cubic zinc(II) sulfide, Al at an interstitial site (Al_i)
functional: HSE
remark: the guest may have taken a host atom's site; this charge state isn't settled
distance from the Al atom to its nearest neighbour, S (charge +3): 2.24 Å
distance from the Al atom to its nearest neighbour, S (charge +1): 2.36 Å